DFT results

Formula & Symmetry & System & Method & Remark & no. of unpaired e⁻ (charge 0) & no. of unpaired e⁻ (charge -1) \\
\hline
Mg2Cd2Te3Se & C2 & N_Se & r²SCAN+rVV10 with HSE06 band edges & further charges may be stable & 1 & 0.00 \\